compound; symmetry; theory; result; experimental value
MgMoO4; I41/amd, no. 141; r2SCAN; energy of formation -2.40 eV per atom; MgMoO4 (C2/m): formation enthalpy = -1400.8 kJ/mol, or -2.4197 eV/atom (298 K)
Sr2Cu3O5; Cmmm, no. 65; r2SCAN shifted to the HSE06 gap; "onset of direct absorption at 1 per μm 3.11 eV; theoretical onset above band gap 0.48 eV; onset of direct absorption at 10 per μm 3.12 eV; direct absorption at 589 nm 0.00 per μm; efficiency of an ideal solar cell 0.5 μm thick by direct absorption 2.8 %"; -
LaCmCl6; P-6, no. 174; r2SCAN+rVV10; net moment 0.00 μB per formula unit; -
CaLaRhCu; Amm2; r2SCAN; "electrons per atom (filled shells, La 5d) 2.3; band centre from the Fermi level (filled shells, La 5d) -2.19 eV; electrons per atom (filled shells, La 4f) 0.2; band centre from the Fermi level (filled shells, La 4f) -1.80 eV; electrons per atom (filled shells, Rh 4d) 8.6; band centre from the Fermi level (filled shells, Rh 4d) -2.23 eV"; -